formula  space group  method  result
Mo3Ni5  Pmm2  HSE06  V/N 12 Å³/atom
Co4FePtNi12  P-1  PBEsol+DMFT  largest persistent d-electron local moment in the paramagnet 2.431 μ_B; maximum equal-time d-shell moment 2.700 μ_B
MoReTe4  P-6m2  r²SCAN  net spin moment 0.2 μB/atom
AgIn  R-3m  r²SCAN  density ρ 8.907 g/cm^3; average nearest-neighbor distance 2.971 Å; a-axis length 3.214 Å; lattice parameter c 13.92 Å; shortest Ag–X distance (X any atom) 2.971 Å